HSE06 gives Ni on the Ga site (NiGa) in α-GaN (charge -1, spin 1, about C1 symmetry, nucleus: Ga with 4 N at 1.90 to 1.96 Å, 3.21 Å from the atom with the most spin) (remark: the isotropic part lacks core polarization) an isotropic ⁶⁹Ga hyperfine coupling a of -9.70 MHz and an axial ⁶⁹Ga hyperfine coupling b (A∥ = a + 2b) of 0.65 MHz.